{"formula": "ruthenium nickel silicide RuNiSi", "sg": "P4/nmm, tetragonal", "case": "with the lattice vectors of PtNiSi", "xc": "DFT (r2SCAN)", "density of states within about 0.2 eV of the Fermi energy [states/eV per atom]": 0.500, "spin polarisation in the vicinity of the Fermi level [%]": -48.91, "G_Hill [GPa]": 82.16, "E_Hill [GPa]": 216.7, "stiffness matrix element C11 [GPa]": 239.4, "stiffness matrix element C12 [GPa]": 180.0}
{"formula": "Co4PdCu intermetallic", "sg": "P-6, hexagonal", "xc": "DFT (r2SCAN)", "E_form [eV atom⁻¹]": 0.08}
{"formula": "C10H10Br6IN2P", "sg": "C2/m, monoclinic", "xc": "SevenNet-0+D3(BJ) (machine-learned potential)", "remark": "doubtful: it relaxed to a cell whose proportions differ from the given one's by over 8%", "lowest zone-centre optic mode frequency (negative when imaginary) [1/cm]": -105.2}
{"formula": "sodium thallium mercury antimonide NaTlHg2Sb2", "sg": "P-3m1, trigonal", "xc": "DFT-PBEsol", "average volume per atom [Å³/atom]": 28.0}
{"formula": "C7H5IO2", "sg": "P2_1, monoclinic", "xc": "DFT (LDA)", "CBM effective mass [m_e]": 4.29}
{"formula": "Co2Ag2Cu3 intermetallic", "sg": "I4mm, tetragonal", "xc": "EAM (force field)", "bulk elastic modulus [GPa]": 128}
{"formula": "tetragonal strontium hafnium oxide", "xc": "DFT (r2SCAN)", "remark": "doubtful", "directional harmonic mean hole mass ⟨1/mh*⟩⁻¹ [m_e]": 2.140}
{"formula": "Zn3Lu4Ga", "sg": "P4/mmm", "xc": "PET-OMAD-S (machine-learned potential)", "stiffness matrix element C44 [GPa]": 51.52, "ν (Hill average)": 0.294, "longitudinal acoustic velocity (polycrystalline average) [km/s]": 3.510, "transverse sound velocity vt of the polycrystalline aggregate [km/s]": 1.895, "Debye temperature derived from elastic moduli [K]": 231.3}
{"formula": "RuPt3", "sg": "Pm-3m", "xc": "PET-OMat-S (machine-learned potential)", "E_form [eV atom⁻¹]": 0.07}
{"formula": "CaAl2", "sg": "R-3m", "xc": "MN15-L", "density of states within about 0.2 eV of the Fermi energy [states/eV per atom]": 0.336, "average Fermi velocity [10⁵ m/s]": 8.077}
{"formula": "cubic titanium(IV) carbide", "case": "+1% strain along [110], no Poisson relaxation", "xc": "optB88-vdW", "density of states within about 0.2 eV of the Fermi energy [states/eV per atom]": 0.149}
{"formula": "Ti3Sn intermetallic", "sg": "Pm-3m, cubic", "case": "biaxially strained by -1.6% in the (001) plane", "xc": "WC", "calculated bandgap [eV]": 0.00}
{"formula": "barium zinc oxide BaZn2O3", "sg": "Immm, orthorhombic", "xc": "SevenNet-0 (machine-learned potential)", "bulk elastic modulus [GPa]": 109}
{"formula": "MnCdNi2 intermetallic", "sg": "I4/mmm, tetragonal", "case": "with the lattice vectors of MnCdAl2", "xc": "DFT-PBEsol", "density of states within about 0.4 eV of the Fermi energy [states/eV per atom]": 0.671, "largest single-site spin moment (m_max) [μB]": 3.759, "Ku [MJ/m³]": -0.826, "orbital moment of the most magnetic element [μB]": 0.011}
{"formula": "Fe3Ni intermetallic", "sg": "Immm, orthorhombic", "case": "with the lattice vectors of Fe3Pt", "xc": "revTPSS", "magnetic moment [μB/atom]": 2.25}
{"formula": "Mg4Te2I3Br", "sg": "Cm", "xc": "HSE06+D3(BJ)", "lowest zone-centre optic mode frequency (negative when imaginary) [1/cm]": 51.87}
{"formula": "double perovskite barium yttrium niobate", "xc": "AM05", "lowest zone-centre optic mode frequency (negative when imaginary) [1/cm]": -74.01}
{"formula": "ZnNbF6", "sg": "Fm-3m", "case": "-1% biaxial strain in the (001) plane", "xc": "DFT-PBEsol", "average volume per atom [Å³/atom]": 15.5}
{"formula": "ZrSeTe", "sg": "I2_12_12_1, orthorhombic", "case": "+1% strain applied along the [010] axis", "xc": "mBJ", "calculated minimum vertical band gap [eV]": 1.713}
{"formula": "iron aluminum silicide Fe3Al2Si", "sg": "P-3m1, trigonal", "case": "biaxially strained by +2% in the (0001) plane", "xc": "DFT-PBEsol", "lattice constant a [Å]": 4.032, "unit-cell parameter c [Å]": 4.811, "calculated density [g/cc]": 6.118, "mean NN distance [Å]": 2.395, "d_min(Si–first shell) [Å]": 2.405, "maximum distance from Si to its first-shell neighbors [Å]": 2.444}
{"formula": "TiFeIrZn intermetallic", "sg": "F-43m, cubic", "case": "spin-parallel state", "xc": "DFT-PBEsol", "density of states within about 0.4 eV of the Fermi energy [states/eV per atom]": 0.891, "spin polarisation in the vicinity of the Fermi level [%]": -56.90, "largest single-site spin moment (m_max) [μB]": 0.945}
{"formula": "iridium cobalt palladium silicide Ir2CoPdSi2", "sg": "P3m1, trigonal", "xc": "PET-OMat-S (machine-learned potential)", "stiffness matrix element C44 [GPa]": 72.46, "ν (Hill average)": 0.373, "longitudinal acoustic velocity (polycrystalline average) [km/s]": 4.849, "transverse sound velocity vt of the polycrystalline aggregate [km/s]": 2.180, "Debye temperature derived from elastic moduli [K]": 307.9}
{"formula": "Zr2Ru3PtSi2Ge", "sg": "Amm2, orthorhombic", "xc": "BEEF-vdW", "calculated bandgap [eV]": 0.00}
{"formula": "Ba2PdO2F2", "sg": "I4/mmm, tetragonal", "xc": "r2SCAN+SOC", "density of states within about 0.2 eV of the Fermi energy [states/eV per atom]": 0.427}